DFT results

Formula, Space group, Theory, Result
AmSeS, "P21/c, no. 14", DFT-r2SCAN, mean Bader basin volume V_Bader of Am 19.7 Å³; mean Bader basin volume V_Bader of Se 23.0 Å³; mean Bader basin volume V_Bader of S 24.9 Å³
NaNpTiO6, P-31c, DFT-r2SCAN, mean Bader basin volume V_Bader of Na 8.9 Å³; mean Bader basin volume V_Bader of Np 13.5 Å³; mean Bader basin volume V_Bader of Ti 7.0 Å³; mean Bader basin volume V_Bader of O 15.6 Å³
Sc4ZrIr5, "P4/mmm, no. 123", DFT-r2SCAN, mean Bader basin volume V_Bader of Sc 9.5 Å³; mean Bader basin volume V_Bader of Zr 12.3 Å³; mean Bader basin volume V_Bader of Ir 23.6 Å³
LiMg4V3O12, I-42d, DFT-r2SCAN, mean Bader basin volume V_Bader of Li 3.7 Å³; mean Bader basin volume V_Bader of Mg 4.7 Å³; mean Bader basin volume V_Bader of V 7.2 Å³; mean Bader basin volume V_Bader of O 14.8 Å³
MnNi4Al, C2/m, DFT-r2SCAN, mean Bader basin volume V_Bader of Mn 10.7 Å³; mean Bader basin volume V_Bader of Ni 12.9 Å³; mean Bader basin volume V_Bader of Al 5.6 Å³
Sc3Zr2S8, "C2/m, no. 12", DFT-r2SCAN, mean Bader basin volume V_Bader of Sc 10.1 Å³; mean Bader basin volume V_Bader of Zr 13.1 Å³; mean Bader basin volume V_Bader of S 28.2 Å³
CeMoO4Cl, "Pc, no. 7", r2SCAN+U, mean Bader basin volume V_Bader of Ce 17.7 Å³; mean Bader basin volume V_Bader of Mo 9.8 Å³; mean Bader basin volume V_Bader of O 14.0 Å³; mean Bader basin volume V_Bader of Cl 27.3 Å³
Mg2PtCu3, "R-3m, no. 166", DFT-r2SCAN, mean Bader basin volume V_Bader of Mg 6.1 Å³; mean Bader basin volume V_Bader of Pt 28.3 Å³; mean Bader basin volume V_Bader of Cu 15.8 Å³
Ba6Y2Ga4O15, P2/c, DFT-r2SCAN, mean Bader basin volume V_Bader of Ba 23.9 Å³; mean Bader basin volume V_Bader of Y 12.1 Å³; mean Bader basin volume V_Bader of Ga 9.1 Å³; mean Bader basin volume V_Bader of O 15.7 Å³
Mg2VBr6, "C2/m, no. 12", r2SCAN+U+rVV10, mean Bader basin volume V_Bader of Mg 5.8 Å³; mean Bader basin volume V_Bader of V 12.2 Å³; mean Bader basin volume V_Bader of Br 35.3 Å³
Au2Ga2Sn, "P63/mmc, no. 194", DFT-r2SCAN, mean Bader basin volume V_Bader of Au 24.3 Å³; mean Bader basin volume V_Bader of Ga 16.2 Å³; mean Bader basin volume V_Bader of Sn 20.8 Å³
In2S3, "R-3c, no. 167", DFT-r2SCAN, mean Bader basin volume V_Bader of In 15.7 Å³; mean Bader basin volume V_Bader of S 26.7 Å³
Fr4Pb3Cl10, "I4/mmm, no. 139", r2SCAN+rVV10, mean Bader basin volume V_Bader of Fr 46.2 Å³; mean Bader basin volume V_Bader of Pb 22.7 Å³; mean Bader basin volume V_Bader of Cl 35.8 Å³
Na2CaPuSe4, "P2/m, no. 10", r2SCAN+rVV10, mean Bader basin volume V_Bader of Na 9.6 Å³; mean Bader basin volume V_Bader of Ca 13.6 Å³; mean Bader basin volume V_Bader of Pu 20.0 Å³; mean Bader basin volume V_Bader of Se 38.1 Å³
KCdBr2F, "P21/m, no. 11", r2SCAN+rVV10, mean Bader basin volume V_Bader of K 20.5 Å³; mean Bader basin volume V_Bader of Cd 16.5 Å³; mean Bader basin volume V_Bader of Br 37.9 Å³; mean Bader basin volume V_Bader of F 16.4 Å³
NpCCl, C2/m, r2SCAN+rVV10, mean Bader basin volume V_Bader of Np 19.6 Å³; mean Bader basin volume V_Bader of C 12.1 Å³; mean Bader basin volume V_Bader of Cl 29.8 Å³
BaGdO3, "Imma, no. 74", DFT-r2SCAN, mean Bader basin volume V_Bader of Ba 24.2 Å³; mean Bader basin volume V_Bader of Gd 13.6 Å³; mean Bader basin volume V_Bader of O 15.3 Å³
FrMoF4, "P4/mbm, no. 127", r2SCAN+U, mean Bader basin volume V_Bader of Fr 38.1 Å³; mean Bader basin volume V_Bader of Mo 12.9 Å³; mean Bader basin volume V_Bader of F 15.4 Å³
KIO2Cl2, "Cmcm, no. 63", r2SCAN+rVV10, mean Bader basin volume V_Bader of K 20.5 Å³; mean Bader basin volume V_Bader of I 19.1 Å³; mean Bader basin volume V_Bader of Cl 34.8 Å³; mean Bader basin volume V_Bader of O 18.8 Å³
La5SnTe4, "I4/m, no. 87", r2SCAN+rVV10, mean Bader basin volume V_Bader of La 24.9 Å³; mean Bader basin volume V_Bader of Sn 45.0 Å³; mean Bader basin volume V_Bader of Te 43.1 Å³
BaTi10S16, P-1, DFT-r2SCAN, mean Bader basin volume V_Bader of Ba 28.4 Å³; mean Bader basin volume V_Bader of Ti 9.3 Å³; mean Bader basin volume V_Bader of S 24.7 Å³
TiFePtGa, "F-43m, no. 216", DFT-r2SCAN, mean Bader basin volume V_Bader of Ti 9.3 Å³; mean Bader basin volume V_Bader of Fe 13.1 Å³; mean Bader basin volume V_Bader of Pt 21.1 Å³; mean Bader basin volume V_Bader of Ga 12.5 Å³
GaTa2V2Se8, "Imm2, no. 44", DFT-r2SCAN, mean Bader basin volume V_Bader of Ga 15.1 Å³; mean Bader basin volume V_Bader of Ta 14.0 Å³; mean Bader basin volume V_Bader of V 11.0 Å³; mean Bader basin volume V_Bader of Se 27.4 Å³
CeRhSb, "Pnma, no. 62", DFT-r2SCAN, mean Bader basin volume V_Bader of Ce 20.8 Å³; mean Bader basin volume V_Bader of Rh 22.2 Å³; mean Bader basin volume V_Bader of Sb 24.7 Å³
AgHBr, "Fmmm, no. 69", r2SCAN+rVV10, mean Bader basin volume V_Bader of Ag 20.6 Å³; mean Bader basin volume V_Bader of H 9.8 Å³; mean Bader basin volume V_Bader of Br 33.9 Å³
YbNi2Ge2, "I4/mmm, no. 139", DFT-r2SCAN, mean Bader basin volume V_Bader of Yb 15.5 Å³; mean Bader basin volume V_Bader of Ni 13.8 Å³; mean Bader basin volume V_Bader of Ge 18.2 Å³
CaMgAu2Sb2, "Pm, no. 6", DFT-r2SCAN, mean Bader basin volume V_Bader of Ca 13.7 Å³; mean Bader basin volume V_Bader of Mg 6.7 Å³; mean Bader basin volume V_Bader of Au 29.7 Å³; mean Bader basin volume V_Bader of Sb 32.9 Å³
TaCuGe, Pnma, DFT-r2SCAN, mean Bader basin volume V_Bader of Ta 15.2 Å³; mean Bader basin volume V_Bader of Cu 12.3 Å³; mean Bader basin volume V_Bader of Ge 16.2 Å³
BaAg2CuF6, "P21/c, no. 14", r2SCAN+U, mean Bader basin volume V_Bader of Ag 19.5 Å³; mean Bader basin volume V_Bader of Ba 24.1 Å³; mean Bader basin volume V_Bader of Cu 9.3 Å³; mean Bader basin volume V_Bader of F 13.8 Å³
Sr2Au6SiAs, "Pmmn, no. 59", DFT-r2SCAN, mean Bader basin volume V_Bader of Sr 19.5 Å³; mean Bader basin volume V_Bader of Au 26.3 Å³; mean Bader basin volume V_Bader of Si 11.6 Å³; mean Bader basin volume V_Bader of As 19.8 Å³
Ca4Al6WO16, "I-4, no. 82", DFT-r2SCAN, mean Bader basin volume V_Bader of Ca 13.3 Å³; mean Bader basin volume V_Bader of Al 3.5 Å³; mean Bader basin volume V_Bader of W 12.5 Å³; mean Bader basin volume V_Bader of O 19.8 Å³
CaCu6Ga12, R-3m, DFT-r2SCAN, mean Bader basin volume V_Bader of Ca 15.4 Å³; mean Bader basin volume V_Bader of Cu 14.4 Å³; mean Bader basin volume V_Bader of Ga 17.2 Å³